First-principles data

compound	space group	case	functional	remark	result
zinc-blende SiGe	-	complex formed by a B-for-Ge substitution and an interstitial H atom, 0 charge state in the ordered alloy	r2SCAN	such values missed their lab check; one k-point can split like atoms by about 0.3 eV; the frozen core may make Si's shifts 10 to 20% too large	mean Si 2p BE shift vs. defect-free bulk in the initial-state approximation (3 atoms 2.3 Å from the defect centre, lower-valued of 2 groups at this distance) -0.08 eV; initial-state chemical shift of the silicon 2p binding energy, referenced to the perfect lattice, for the atom with the higher value of 2 distinct kinds lying 2.3 Å from the centre of the defect 0.65 eV; Si 2p initial-state CLS (binding-energy scale, perfect-crystal reference) of one atom at a distance of 4.9 Å from the defect centre -0.08 eV
diamond cubic Si	Fd-3m, No. 227	interstitial W atom, defect charge of 0	r2SCAN	such values missed their lab check; one k-point can split like atoms by about 0.3 eV; the frozen core may make Si's shifts 10 to 20% too large	initial-state contribution to the Si 2p XPS binding-energy shift from the pristine crystal, averaged over 4 atoms 2.4 Å from the defect centre 0.43 eV; initial-state contribution to the Si 2p XPS binding-energy shift from the pristine crystal, averaged over 3 atoms 2.7 Å from the defect centre 0.09 eV; initial-state contribution to the Si 2p XPS binding-energy shift from the pristine crystal, averaged over 3 atoms 2.8 Å from the defect centre 0.09 eV; initial-state contribution to the Si 2p XPS binding-energy shift from the pristine crystal, averaged over 5 atoms 4.5 Å from the defect centre 0.02 eV; initial-state contribution to the Si 2p XPS binding-energy shift from the pristine crystal, averaged over 4 atoms 4.8 Å from the defect centre 0.13 eV